According to r2SCAN+rVV10, tricarbonyl(trimethylenemethane)ruthenium adsorbed on amorphous SiO$_2$ with 4.1×10¹⁴ OH/cm² (cell footprint 1.45 nm²) (remark: one patch of a glass that a learned potential made; the reference surface relaxed to a lower form; the slab has a lower form) has a shortest distance from the molecule's O to the surface's H of 2.04 Å and a net Bader charge of the adsorbed molecule of 0.04 e.
At the HSE06 ΔSCF on r2SCAN+rVV10 geometries level, a Cl atom (bonded to Ta; Cl-Ta 2.33 Å) of intact adsorbed TaCl5 on hydroxylated monoclinic HfO2(-111), with 2.3 terminal OH and 2.3 bridging OH per nm² (coverage 0.76 per nm²) (remark: its lab check passed, but had no case like this; a bond of the surface opens) shows a core-level Cl 2p3/2 binding energy (from the vacuum level of the adsorbate-free surface, calibrated to one measured line) of 203.69 eV.
According to DFT (PBEsol), Cl at the Σ9 (221)[1-10] symmetric tilt grain boundary in fcc Rh (1.15 solute atoms per nm²) (remark: the same calculation in r2SCAN missed its lab check) has a segregation energy from its most stable site in bulk Rh (negative if bound) (most stable site) of -1.22 eV.
At the harmonic transition-state theory on optB88-vdW//rev-vdW-DF2 level, CH$_3$I(ads) → CH$_3$(ads) + I(ads) on Si-terminated PtSi(011) (axes b < a < c) (remark: the same calculation in rev-vdW-DF2 missed its lab check on barriers) shows a log10 of the forward rate constant in s⁻¹ (200 °C) of 8.1, a log10 of the forward rate constant in s⁻¹ (300 °C) of 8.8, a log10 of the forward rate constant in s⁻¹ (400 °C) of 9.3, a log10 of the backward rate constant in s⁻¹ (300 °C, per site at unit coverages) of -10.4 and a log10 of the reaction probability per collision from the gas (300 °C) of -1.4.
According to HSE06 on r2SCAN geometries, an In atom (bonded to 6 O; 3.94 Å from the defect) at interstitial H (charge -1; as H on metal; nearest metals Zn at 1.7 Å, In at 1.9 Å, Zn at 2.4 Å, In at 3.1 Å and Ga at 3.5 Å) in amorphous InGaZnO$_4$ (a-InGaZnO$_4$) (remark: such values missed their lab check, which had only other elements; a learned potential made the glass; usually not the lowest form at this charge) has a quadrupole coupling C_Q of ¹¹⁵In of -162 MHz.
At the CCSD(T)//ωB97X-D3(BJ) level, dissociative ionization of gaseous AlH$_2$(OH$_2$) by electron impact to give AlH$_2$ + H$_2$O⁺ + 2 e⁻ (remark: not checked against measurements) shows a thermochemical threshold energy at 0 K of 13.16 eV.
According to scalar-relativistic r2SCAN, an isolated pair of neutral N and Tc atoms (lowest electronic state found, head-on collision, by centre-of-mass energy) (remark: not checked against measurements; r2SCAN's free Tc atom has a configuration that isn't the lowest in CCSD(T)) has a distance of closest approach (at 1 eV) of 1.255 Å, a distance of closest approach (at 3 eV) of 1.219 Å, a distance of closest approach (at 10 eV) of 1.130 Å, a distance of closest approach (at 30 eV) of 0.996 Å, a distance of closest approach (at 100 eV) of 0.810 Å and a distance of closest approach (at 300 eV) of 0.627 Å.
According to scalar-relativistic r2SCAN, the zinc–osmium neutral-atom pair in isolation (lowest electronic state identified) has an energy of the next electron configuration found above the lowest (0.7 Å apart) of 0.90 eV, an energy of the next electron configuration found above the lowest (0.8 Å apart) of 0.85 eV, an energy of the next electron configuration found above the lowest (0.9 Å apart) of 0.86 eV, an energy of the next electron configuration found above the lowest (1 Å apart) of 0.93 eV, an energy of the next electron configuration found above the lowest (1.3 Å apart) of 0.40 eV and an energy of the next electron configuration found above the lowest (1.4 Å apart) of 0.32 eV.
According to HSE06 hybrid DFT, near-interface oxygen vacancy in a-HfO$_2$/a-InGa$_3$Zn$_2$O$_8$ (0.7 Å from interface 1 in a-InGa$_3$Zn$_2$O$_8$, coordinated by 1 Ga, 1 Hf and 1 Zn) (remark: one site in one model; one charge is only metastable; the glass itself may hold the carrier; a nearby site is lower; a lower state of another sort isn't counted; includes a wider rearrangement of the stack; not converged with the cell's size; a lower structure may be missing; this method missed its lab check; includes rebonding) has a vertical level above valence band of amorphous InGa3Zn2O8 (charge +1 to +2) of 0.94 eV, a relaxation energy after the vertical transition (charge +1 to +2) of 2.84 eV and a mass-weighted displacement ΔQ between the charge states (+2/+1) of 25.0 amu^½ Å.
At the optB88-vdW//r2SCAN+rVV10 level, the reaction Hf(NMe2)4 → Hf(NMe2)3* + NMe2* (Hf(NMe2)4 = tetrakis(dimethylamido)hafnium) at a full inhibitor layer of trimethoxy(propyl)silane (bound by Si(nPr)(OMe)3 → SiC5H13O2* + CH2O* + ½ H2; 2.0 per nm²) on bare Mo(110) (1.54 nm² cell) (remark: not checked against measurements; the inhibitors move aside, over an unknown barrier) shows a reaction energy (from the separated reactants to the adsorbed products) of -0.28 eV.
According to B2GP-PLYP-D3(BJ)//ωB97X-D3(BJ), the gas-phase dissociative ionization e⁻ + Ir(SiH3)(CO)4 → Ir(CO)4 + SiH3⁺ + 2 e⁻ (remark: not checked against measurements) has a thermochemical threshold energy at 0 K of 11.12 eV.
At the ωB97M-V/SMD//B3LYP-D4 level, the breaking of the Zr-O bond in a cluster model of ZrO$_2$, Zr(OH)$_2$F-OZr(OH)$_3$, on reaction with HCl in the aqueous phase (explicit solvation by 3 extra waters, 1 molar etchant in preassociated form, bond from metal to entering group formed first) (remark: this method missed its lab check; includes the metal's uptake of water; the metal may hold too few waters; forms with a further bridge, which can be much lower, were left out) shows a Gibbs energy of the reactant complex relative to the separated reactants (25 °C) of -99.8 kJ/mol, a Gibbs energy of the first transition state relative to the separated reactants (Zr-Cl forms, 25 °C) of -85.7 kJ/mol, a Gibbs energy of the intermediate relative to the separated reactants (with the bond whole and a new group other than water on the metal, 25 °C) of -128.0 kJ/mol, a Gibbs energy of the second transition state relative to the separated reactants (Zr-O breaks, 25 °C) of -74.1 kJ/mol and a Gibbs energy of the product complex relative to the separated reactants (25 °C) of -90.3 kJ/mol.
At the r2SCAN meta-GGA level, an O atom (bonded to 4 In at 2.10 to 2.32 Å) in amorphous indium-gallium oxide (3:1 In:Ga) (quenched sample no. 2, free of defects) (remark: such values missed their lab check; a learned potential made the glass) shows a quadrupole coupling C_Q of ¹⁷O of 3.76 MHz and a field-gradient asymmetry η of 0.51.
At the r2SCAN+rVV10 level, SiMe2(NMe2)2 adsorbed on β-Si3N4(0001) with 6.0 NH2 and 6.0 NH per nm² (coverage 0.67 per nm², intact) shows a deformation energy of the surface of 0.01 eV, a deformation energy of the adsorbate of 0.04 eV, an interaction energy of the deformed adsorbate and surface of -0.66 eV and a nonlocal dispersion term of the adsorption energy of -0.40 eV.
According to ωB97M-V//ωB97X-D3(BJ), the gas-phase dissociation Pt(O2CH)2⁻ (rearranged) → Pt(O2CH)⁻ (rearranged) + O2CH (remark: not checked against measurements) has a dissociation energy at 0 K of 4.48 eV.
At the PBE0-D3(BJ)//ωB97X-D3(BJ) level, the gas-phase dissociation AlMe(SiMe3) → AlMe + SiMe3 (remark: not checked against measurements) shows a bond dissociation energy at 0 K of 1.53 eV.
At the r2SCAN+rVV10 level, Sc,Ta:ZrO$_2$, orthorhombic Pbcn, 12.5% Sc + 12.5% Ta on cation sites (stress-free, Zr$_{24}$Sc$_4$Ta$_4$O$_{64}$ SQS supercell, one configuration) (remark: not checked against measurements) shows an energy relative to the polar Pca21 phase of 67.8 meV per formula unit.
According to HSE06 hybrid DFT, a C dangling bond with three Si back bonds near the interface of SiO$_2$ on 4H-SiC{0001} polar faces (0.9 Å into the 4H-SiC from its (000$\bar{1}$) carbon-face interface with SiO$_2$ (interface 2)) (remark: one site in one model) has a net spin moment (charge state +1) of 0.00 μB, a length of the C atom's shortest bond, to Si (charge state +1) of 1.857 Å and an intrinsic atomic orbital (IAO) charge of the C atom (charge state +1) of -0.56 e.
At the r2SCAN with semicore states level, a Ga atom (bonded to 4 O at 1.84 to 1.87 Å) in In-Ga-Zn oxide (amorphous, 5:1:3 metal atomic ratio) (quenched sample no. 4, free of defects) (remark: such values missed their lab check; a learned potential made the glass) shows a quadrupole coupling C_Q of ⁷¹Ga of -12.0 MHz.
At the PBE0-D3(BJ) level, gaseous ZnMe(OEt) shows a Zn-C distance (centre to ligand) of 1.904 Å, a Zn-O distance (centre to ligand) of 1.768 Å, an intrinsic atomic orbital charge on the central Zn of 1.28 e and a Bader charge on the central Zn of 0.99 e.
According to HSE06 hybrid DFT, a Be dopant on a Ge site (Be$_\text{Ge}$) in α-germanium(II) telluride [R3m, #160] (μ$_i$ = μ$_i$(pure element) for every species) (remark: not checked against measurements) has a formation energy with Fermi level in mid gap of -0.04 eV, a most stable charge with Fermi level in mid gap of 0.00 e and a formation energy with Fermi level at valence band top (charge 0) of -0.04 eV.
At the ωB97M-V//PBE0-D3(BJ) level, the gas-phase reaction Mg(NMe2)2 → Mg(NMe2) + NMe2 (remark: not checked against measurements) shows a bond dissociation enthalpy at 298 K of 283.8 kJ/mol, a Gibbs energy of reaction at 298 K and 1 bar of 230 kJ/mol, a Gibbs energy of reaction at 500 K and 1 bar of 192 kJ/mol and a Gibbs energy of reaction at 700 K and 1 bar of 155 kJ/mol.
At the PBEsol on r2SCAN geometries level, the intrinsic stacking fault (ISF) on (111) in gallium monophosphide (GaP) [F$\bar{4}$3m, #216] (3% compressive strain normal to the plane, including the work done against the constant normal stress) (remark: not checked against measurements) shows a fault energy of 59.6 mJ/m².
At the r2SCAN + Landauer transport level, the junction between (0001)-oriented hcp Re and (111)-oriented fcc Cu (bottom-to-top order, 13:16 surface-cell match, maximum strain 0.8%, 14° twist between close-packed rows of successive crystals) (remark: this method missed its lab check; an idealized interface) shows a specific resistance of 1.43 fΩ m², a mean electron reflection probability (incident from the lower Re) of 69.6 %, a mean electron reflection probability (incident from the upper Cu) of 59.6 % and a Landauer conductance per area of 0.4504 ×10¹⁵ S/m².
According to r2SCAN meta-GGA, TaReSi [Ima2, #46] (at the r2SCAN equilibrium geometry, lattice constants ordered c < a < b) has a ballistic conductance per area (across the (001) plane) of 0.114 ×10¹⁵ S/m², a ballistic conductance per area (across the (100) plane) of 0.150 ×10¹⁵ S/m², a ballistic conductance per area (across the (010) plane) of 0.165 ×10¹⁵ S/m², a ballistic conductance per area (across the (110) plane) of 0.157 ×10¹⁵ S/m², a ballistic conductance per area (across the (101) plane) of 0.151 ×10¹⁵ S/m² and a ballistic conductance per area (across the (011) plane) of 0.139 ×10¹⁵ S/m².
According to ωB97M-V//ωB97X-D3(BJ), the gas-phase dissociation MgCpH → MgCp + H (remark: not checked against measurements) has a bond dissociation energy at 0 K of 3.15 eV.
According to r2SCAN-D4//PBE0-D3(BJ), the gas-phase reaction GeH3(SiMe3) → GeH3 + SiMe3 has a bond dissociation enthalpy at 298 K of 295.9 kJ/mol.
At the PBE0-D3(BJ)/SMD//B3LYP-D4 with 12 explicit outer waters level, the aqueous equilibrium [Ru(H2O)6]³⁺ + C10H12N2O8⁴⁻ ⇌ [Ru(C10H12N2O8)(H2O)]⁻ + 5 H2O (ligand, in any protonation state: ethylenediaminetetraacetate) (remark: the same calculation in ωB97M-V/SMD missed its lab check; the method's mean absolute error on like measurements is 2.2 log units; a structure keeps a stray imaginary mode) shows a log10 of the binding constant at 25 °C of 47.4.
According to r2SCAN with semicore states, an In atom (bonded to 6 O at 2.08 to 2.52 Å) in In-Ga-Zn oxide (amorphous, 10:1:1 metal atomic ratio) (quenched sample no. 3, free of defects) (remark: such values missed their lab check, which had only other elements; a learned potential made the glass) has a quadrupole coupling C_Q of ¹¹⁵In of -260 MHz.
According to HSE06 hybrid DFT, an O vacancy with added 2 H near the interface of amorphous HfO2 on amorphous InGaZn4O7 (0.9 Å into the amorphous InGaZn4O7 from interface 2) (remark: one site in one model; one charge is only metastable; includes a wider rearrangement of the stack; this method missed its lab check) has a transition level above valence band of amorphous InGaZn4O7 (+2/0) of 3.49 eV.
At the r2SCAN-D4//rev-vdW-DF2 level, solid Al2(NEt2)2(tBu)Cl3 (molecular crystal, space group P21/c, Z = 4 in the primitive cell, hypothetical structure based on the Ga analogue) (remark: the same calculation in rev-vdW-DF2 missed its lab check on differences between like compounds) shows a static sublimation energy (no vibrations) of 110.8 kJ/mol, a sublimation enthalpy at 298 K (estimated as the static energy minus 2RT) of 105.8 kJ/mol and a D4 dispersion part of the static sublimation energy of 70.7 kJ/mol.
At the B2GP-PLYP-D3(BJ)//ωB97X-D3(BJ) level, cleavage of the Ag(C$_2$H$_4$)–Cl bond in gas-phase AgCl(C$_2$H$_4$) (remark: not checked against measurements) shows a bond dissociation energy at 0 K of 4.16 eV.